PBE0 run on ScAlN2 (P4/mmm) finished: theoretical bandgap energy = 2.59 eV
DFT-LDA run on Li3N (P6/mmm), +2% biaxial strain in the (0001) plane, other dimensions held finished: theoretical Eg^dir = 1.318 eV